First-principles data

CaPdN (space group P4/mmm) was studied in PET-MAD-S 1.6 (machine-learned potential), where its formation energy equals -0.65 eV per atom. Within PBEsol, TaW$_3$C$_2$N$_2$ (space group P3m1, trigonal) is found to have a formation energy of -0.36 eV per atom.